At the r²SCAN-L level, Ti2FeCu (P4/mmm) shows a volume per atom of 13.6 Å³/atom.